Computed values

4H-SiC, Si vacancy, 4H polytype, charge -3, spin 1/2, on the quasi-cubic site of Si, about Cs symmetry, nucleus: C with 4 Si at 1.88 to 1.91 Å, 2.91 Å from the atom with the most spin, mean of 2 alike / HSE06 / isotropic HFCC for ¹³C: 16.5 MHz / dipolar ¹³C hyperfine coupling constant T (A∥ = a_iso + 2T): 4.45 MHz / site spin magnetisation (Voronoi-cell integration): 0.039 electrons / s contribution to the site's PAW-sphere spin magnetisation: 0.003 electrons / local p-channel spin population (PAW-sphere projection): 0.022 electrons
C [Fd3̄m], divacancy (V2), charge +1, spin 1/2, about Cs symmetry, nucleus: C with 4 C at 1.54 to 1.57 Å, 2.44 Å from the atom with the most spin, mean of 2 alike / DD-PBE0 on HSE06 geometries (remark: may be spin-contaminated) / isotropic HFCC for ¹³C: 17.6 MHz / dipolar ¹³C hyperfine coupling constant T (A∥ = a_iso + 2T): 2.50 MHz / site spin magnetisation (Voronoi-cell integration): 0.019 electrons